First-principles data

## PbO, sheet
PBEsol results
electron affinity: 2.05 eV

## W$_{3}$S$_{4}$Se$_{2}$, two-dimensional structure
PW91 results
remark: doubtful
electron affinity: 4.07 eV

## As4Se4BrClI2, sheet, +1.5% uniaxial strain along a shortest lattice vector
TPSS results
remark: doubtful: the k-points may have missed a band edge, or a crossing of bands
electron affinity: 4.06 eV

## WSSe, two-dimensional structure, -1.5% in-plane biaxial strain
PBE0@PBE results
remark: doubtful
electron affinity: 2.65 eV

## SnSSe, sheet
PBEsol results
remark: doubtful
electron affinity: 5.09 eV

## copper monoiodide, two-dimensional structure
LDA results
electron affinity: 2.23 eV

## Cd$_{2}$SSe, two-dimensional structure, in the unit cell of Sn$_{2}$SSe
PBEsol results
electron affinity: 4.99 eV

## WMoSe$_{4}$, two-dimensional structure, -0.5% in-plane biaxial strain
PBEsol results
electron affinity: 3.69 eV

## BiGeSbTe4, nanosheet, in-plane εxx = εyy = +2.4%
LDA results
remark: doubtful
electron affinity: 5.55 eV

## SnBiSbSe$_{4}$, two-dimensional structure
LDA results
remark: doubtful
electron affinity: 5.21 eV

## indium(II) telluride, two-dimensional structure, in the unit cell of InSe
HSE06@PBE results
electron affinity: 3.53 eV

## Mo$_{4}$S$_{3}$O$_{5}$, two-dimensional structure
PBE results
remark: doubtful
electron affinity: 4.35 eV

## TiSSe, two-dimensional structure, in the unit cell of SnSSe
PBE+SOC results
remark: doubtful
electron affinity: 5.35 eV

## stannous selenide, two-dimensional structure
LDA results
electron affinity: 3.75 eV

## Ga4Se3Te3, sheet
HSE06 results
remark: doubtful
electron affinity: 4.15 eV

## Bi$_{2}$BrICl$_{4}$, two-dimensional structure
HSE06@PBE results
remark: doubtful
electron affinity: 3.94 eV